Ag4CuCl5 (space group R3m) by r2SCAN+rVV10 → valence-band hole effective mass within the ab plane 2.1 m_0
KLaZnS3 (space group Pnma) by r2SCAN meta-GGA → m*h,a 0.83 m_0, hole eff. mass (b direction) 1.3 m_0, mh* along c 41 m_0